Al(C2H4)(C2H5)2 + NH3 abstraction channel of the gas-phase Al(C2H5)3 + NH2 reaction
functional: r2SCAN-D4//ωB97X-D3(BJ)
remark: the same calculation in ωB97M-V missed its lab check on activation energies; the saddle lies below the separated products
ΔH‡(298 K) relative to separated reactants on the doublet surface: -120.1 kJ mol⁻¹

MoO2Br2* → MoO2Br* + Br* on Mo(321) already carrying 12.6 × 10¹⁴ NH/cm², A = 1.11 nm²
functional: rev-vdW-DF2
remark: this method missed its lab check on clean surfaces' barriers; it may split as it lands; a ligand has nearly left the adsorbed molecule
activation barrier relative to the adsorbed reactant: 0.14 eV

single interstitial Ag atom in a-W50Si20N30, optimized from starting points in the largest free-volume pockets, avg. over sites
functional: DFT (r2SCAN)
remark: not checked against measurements; a learned potential made the glass; the glass settled further at some sites
formation energy in the Ag-rich limit (bulk Ag reference): 1.76 eV

GaP (F-43m) with Se replacing 3.12% of the P atoms (7.7×10²⁰ cm⁻³), without spin-orbit coupling, periodic arrangement of neutral dopant atoms, undoped bulk r2SCAN cell dimensions
functional: LAK on r2SCAN geometries
remark: not checked against measurements
CBM-referenced L-valley energy of the dopant-free host: 0.230 eV
doping-induced shift of the L valley relative to the conduction band edge: 0.026 eV
conduction valley offset ΔEΓ from the band edge (undoped host): 0.665 eV
Gamma-valley energy shift with respect to the CB edge due to doping: -0.016 eV

amorphous In-Ga-Zn oxide (In:Ga:Zn = 3:2:1), O atom (bonded to 3 In and 1 Ga; 3.78 Å from the defect) at interstitial H (charge -1; as a hydroxyl; nearest metals Ga at 2.4 Å, Ga at 2.5 Å, Zn at 2.5 Å, In at 2.7 Å and In at 2.7 Å)
functional: DFT (r2SCAN)
remark: not checked against measurements; a learned potential made the glass; it may ionize in a larger cell; metals trap two of the electrons, and in HSE06 such forms are almost never as stable as charge +1; without the cell's charged background, about 0.2 eV higher per unit of positive charge; with the core hole its sign may differ
initial-state O 1s binding energy relative to the average for oxygen in the defect-free film: 0.54 eV
initial-state O 1s core-level shift (CLS) from the same atom's binding energy in the pristine structure: -0.04 eV

Ge(111):H (one H per top Ge atom) after 0.8 nm⁻² of the H is displaced by Cl, cell area 1.25 nm²
functional: r2SCAN+rVV10
remark: from a provisional projection
mean ICOHP per Cl–Ge bond, added Cl with 1 Ge neighbours: -5.84 eV
mean chlorine–germanium bond order (ICOBI) for added chlorine bound to 1 Ge: 0.83

the gas-phase ligand exchange Sc(N(CH3)2)3 + Zn(C2H5)2 → Sc(N(CH3)2)2(C2H5) + Zn(N(CH3)2)(C2H5)
functional: collision-limit rate theory on PW6B95-D3(BJ)//ωB97X-D3(BJ)
remark: not checked against measurements; no saddle was found, and the real rate may be far lower
log10 of the upper-bound bimolecular rate constant in cm³/(molecule·s) at 100 °C (high-pressure limit): -19.0
log10 of the upper-bound bimolecular rate constant in cm³/(molecule·s) at 200 °C (high-pressure limit): -16.8
log10 of the upper-bound bimolecular rate constant in cm³/(molecule·s) at 300 °C (high-pressure limit): -15.3
log10 of the upper-bound bimolecular rate constant in cm³/(molecule·s) at 400 °C (high-pressure limit): -14.2

aminated (001) surface of monoclinic HfO2 with 3.8 bridging NH2 and 3.8 bridging OH groups per nm², Co atom (in C7H5CoO2; bonded to 7 C) of reacted CoCp(CO)2 (turned into C7H7CoNO2 (with NH2 from the slab, on Hf)), at a coverage of 0.95/nm²
functional: r2SCAN on r2SCAN+rVV10 geometries
remark: the surface is metastable, as it has a lower form; other products may be lower
Bader charge on Co in the ground state: 0.56 e
Co Bader charge (core-hole state, incl. hole charge): 0.47 e
number of electrons gained by the adsorbate on core-hole formation from Bader analysis, which overestimates the charge transfer: 0.22